Computed values

Compound & System & Theory & Remark & Result \\
\hline
4H-silicon carbide & O$_{\mathrm{C}}$-Ti$_{\mathrm{Si}}$ complex, ground-state structure at each charge state q & HSE06 hybrid DFT & the spin is unsure; not checked against measurements & trap level E$_{t}$ − E$_{v}$ (0/1+) 2.26 eV; linear pressure coefficient of ε(+1/0) − E$_{VBM}$ 12 meV/GPa; pressure coefficient of the energy separation from the (+1/0) level up to the CBM -10 meV/GPa \\
amorphous In-Ga-Zn oxide (In:Ga:Zn = 3:1:1) & O atom (bonded to 1 In and 2 Ga at 1.81 to 2.11 Å), defect-free, quenched sample 6 & HSE06 on r²SCAN geometries & such values missed their lab check; a learned potential made the glass & oxygen-17 quadrupolar coupling C_Q 5.72 MHz \\